Calculated properties

crystal; symmetry; theory; remark; energy relative to the F-43m order [meV/atom]
SnSiO4; Pmma, No. 51; PBEsol; -; 29.10
InZnScY; P4/nmm, No. 129; r²SCAN+SOC; doubtful: it includes the strain energy of another functional's geometry; -11.15
CoFeTiSi; P42/mmc, No. 131; SevenNet-0 (machine-learned potential); -; 108.7
InCuPtHf; P42/mmc, No. 131; PET-OMat-S (machine-learned potential); -; 160.3
IrZrAs; P42/mmc, No. 131; HSE06; doubtful: it includes the strain energy of another functional's geometry; 453.1
InRhFeHf; P-42m, No. 111; LDA; doubtful: it includes the strain energy of another functional's geometry; -8.663
SnIrZrLi; P-43m, No. 215; SCAN; doubtful: it includes the strain energy of another functional's geometry; 364.8
CdBaNaSb; P-43m, No. 215; mBEEF; doubtful: it includes the strain energy of another functional's geometry; 96.36